Within DFT (PBE), InGaP2 (Cm) is found to have a shear modulus (VRH average) of 39.40 GPa, an isotropic Young's modulus in the Voigt–Reuss–Hill (VRH) scheme of 98.84 GPa, a Poisson's ratio (Hill) of 0.254, a Vickers hardness predicted by an empirical model of 5.950 GPa, an aggregate compressional wave velocity V_P of 5.242 km/s and a polycrystalline transverse sound velocity of 3.009 km/s.

Within DFT-LDA, Ga6TeSe5 (Cm) is found to have a computed smallest direct gap of 0.610 eV.